First-principles data

At the PET-MAD-S 1.6 (machine-learned potential) level, BeZnSeTe (space group No. 160) ((0001) biaxial strain, ε = -2%) shows an elastic strain energy of 7.561 meV per atom and an average in-plane normal stress (+ tensile, − compressive) of -2.792 GPa.
According to PET-OMat-S (machine-learned potential), 6H-SiC (space group P63mc) (-1.5% uniaxial strain along [0001]) has an elastic strain energy of 3.954 meV per atom and a longitudinal stress in uniaxial tension (+) or compression (−) of -8.090 GPa.
According to PET-MAD-S 1.6 (machine-learned potential), φ-AgIn$_2$ ((001) biaxial strain, ε = -1%) has an elastic strain energy of 1.049 meV per atom and an average in-plane normal stress (+ tensile, − compressive) of -0.731 GPa.
According to PBEsol, SrMg$_2$Sb$_2$ (space group No. 164) ((0001) biaxial strain, ε = -1%) has an elastic strain energy of 1.749 meV per atom and an average in-plane normal stress (+ tensile, − compressive) of -0.943 GPa.
At the PET-OMAD-S+D3(BJ) (machine-learned potential) level, wurtzite GeC (space group No. 186) ((0001) biaxial strain, ε = -1%) shows an elastic strain energy of 3.724 meV per atom and an average in-plane normal stress (+ tensile, − compressive) of -5.201 GPa.
At the PET-MAD-S 1.6 (machine-learned potential) level, GaBAs2 (space group P-4m2) (-2% biaxial strain in the (001) plane) shows an elastic strain energy of 8.766 meV per atom and an average in-plane normal stress (+ tensile, − compressive) of -4.027 GPa.
At the PW91 level, HfSiC$_2$ (space group No. 115) ((001) biaxial strain, ε = -0.75%) shows an elastic strain energy of 1.294 meV per atom and an average in-plane normal stress (+ tensile, − compressive) of -2.070 GPa.
According to PET-OMat-S (machine-learned potential), ordered In$_{0.5}$Al$_{0.5}$P (space group No. 115) ((100) biaxial strain, ε = +1.6%) has an elastic strain energy of 5.299 meV per atom and an average in-plane normal stress (+ tensile, − compressive) of 2.239 GPa.
At the GFN1-xTB (tight binding) level, c-BN (+3% strain along the [110] axis, no transverse cell relaxation) shows an elastic strain energy of 14.18 meV per atom and a longitudinal stress in uniaxial tension (+) or compression (−) of 24.91 GPa.
At the Vashishta (force field) level, zinc-blende InP ((110) biaxial strain, ε = -1%) shows an elastic strain energy of 1.956 meV per atom and an average in-plane normal stress (+ tensile, − compressive) of -1.242 GPa.
At the GFN1-xTB (tight binding) level, alpha-Ti ((0001) biaxial strain, ε = -2.4%) shows an elastic strain energy of 18.78 meV per atom and an average in-plane normal stress (+ tensile, − compressive) of -7.194 GPa.
At the PBE level, rock-salt SrO ((001) biaxial strain, ε = -3%) shows an elastic strain energy of 20.12 meV per atom and an average in-plane normal stress (+ tensile, − compressive) of -6.582 GPa.